DFT results

Calculations on BiSbMnFeO6 (R3) with PBEsol yield a maximum atom-resolved spin moment of 3.496 μ_B.

With PET-MAD-S 1.6 (machine-learned potential), we obtain for ordered SnS0.5Se0.5 (R-3m) a V/N of 26.0 Å³ per atom.

Calculations on a slab cut parallel to the (100) plane of WIr (≈11 Å thick, Ir → Ni substitution at the outermost Ir sites) with PBEsol yield a calculated band gap of 0.00 eV.

Measurements on In2O3 (Ia-3) find an ionisation energy of 8.15 eV. With PBE+D4, we obtain for the (110) surface plane of In2O3 (C2/m) (slab thickness = 12.7 Å) a VBM depth below vacuum of 5.95 eV.

Calculations on a sheet of Ni2Ga2S4BrCl3 with PBEsol yield an electron work function of 5.66 eV.

With PBEsol, we obtain for YScGa2O6 (R3) a V/N of 11.2 Å³ per atom.

With PBE, we obtain for the (100) surface plane of LaCuSb2 (P4/nmm) (slab thickness = 8.8 Å) an average nearest-neighbor distance of 2.801 Å, a distance between the top and bottom atomic planes of the slab of 7.028 Å and a shortest interatomic distance of 2.582 Å.

With WC, we obtain for a neutral molybdenum vacancy defect (site 1 of 2) in TiMoN2 (P3m1) (periodic cell with 32 atoms) a near-Fermi-level density of states (DOS, window half-width ≈ 0.4 eV) of 0.472 states/eV per atom, a M_tot per cell of 0.001 μ_B and a maximum atom-resolved spin moment of 0.000 μ_B.

Calculations on a 2D form of BiSbSeTe2 (R3m) (2-layer stack) with HSE06 yield a calculated band gap of 0.69 eV.

Calculations on a neutral phosphorus vacancy defect (site 2 of 2) in ordered Ga0.75Al0.25P0.5As0.5 (R3m) (periodic cell with 32 atoms) with WC yield a calculated ε(lowest unoccupied) − ε(highest occupied) of 0.000 eV.

Calculations on a slab cut parallel to the (11-20) plane of ordered Ga0.5Al0.5As (roughly 8 Å in thickness, a {110} face of the cubic parent, outermost arsenic substituted with phosphorus) with PBEsol yield an electron affinity (EA) of 4.30 eV.

With PBE, we obtain for a neutral K interstitial in KNaSb2O6 (R3) (30-atom cell, from the pure elements) a ΔEf of -0.22 eV.

With LDA, we obtain for ordered In0.5Ga0.5ScO3 (R3) (remark: doubtful: it includes the strain energy of another functional's geometry) an excess enthalpy over a mechanical mixture of R3 InGa3O6 and R3 InSc3O6 of 21.81 meV per atom.

With PBEsol, we obtain for fluorine at the oxygen position in rutile SnO2 (P4_2/mnm) (1-in-16 doping, with +2% equibiaxial strain parallel to (001)) a length of lattice vector a of 4.857 Å, a length of lattice vector c of 3.233 Å, a mean distance between the dopant and its 3 nearest neighbours of 2.237 Å and a change in average atomic volume of 1.712 %.

With PBE, we obtain for nitrogen at the oxygen position (site 2 of 3) in Ta2O5 (Cmmm) (x_N = 20%) a length of lattice vector a of 3.927 Å, a lattice parameter b of 13.25 Å, a length of lattice vector c of 3.904 Å, a mean distance between the dopant and its 3 nearest neighbours of 2.095 Å and a change in average atomic volume of 2.550 %.

Calculations on a neutral titanium-on-tungsten antisite defect in TiNbW2Al12 (I4/mmm) (vs. pure elements, 32 atoms/cell) with PBE (remark: doubtful: it includes the strain energy of another functional's geometry) yield a ΔEf of -1.24 eV.

Calculations on a neutral nitrogen vacancy defect (next to 4 Hf and 2 Zr) in ordered Hf0.5Zr0.5N (P4/mmm) (biaxially strained by +1% in the (001) plane, cell of 32 atoms) with PBE yield a near-Fermi-level density of states (DOS, window half-width ≈ 0.4 eV) of 0.333 states/eV per atom.

With PBE, we obtain for ordered In0.5Ga0.5As0.25P0.75 (Pm) an average distance from P to its 4 nearest neighbors of 2.489 Å and an average distance from As to its 4 nearest neighbors of 2.568 Å.

Calculations on MoP (P3m1) with PBEsol yield a length of lattice vector a of 3.208 Å and a length of lattice vector c of 3.174 Å.

With r2SCAN, we obtain for the (10-10) surface of alpha-Ta2C (P-3m1) (10.7 Å film) an electron work function of 3.67 eV.

Calculations on ordered Ba0.5Sr0.5 (Pm-3m) with LDA yield a near-Fermi-level density of states (DOS, window half-width ≈ 0.4 eV) of 1.396 states/eV per atom and a mixing energy relative to Sr and Ba in the Im-3m structure of 7.130 meV per atom.

Calculations on the (010) surface of Si2N2O (Cmc21) (5.5 Å film) with PBE yield an electron affinity (EA) of 3.80 eV.

Measurements on TiO2 (rutile, P42/mnm) find a mean surface energy of 2.2 J/m² (surface enthalpy). With Buckingham (force field), we obtain for the (010) surface plane of TiO2 (Pnma) (slab thickness = 3.7 Å) a surface energy of 0.83 J m⁻².

With LAK, we obtain for neutral hydrogen at an interstitial site in Zn2La (Fd-3m) (periodic cell with 24 atoms) a near-Fermi-level density of states (DOS, window half-width ≈ 0.4 eV) of 0.486 states/eV per atom.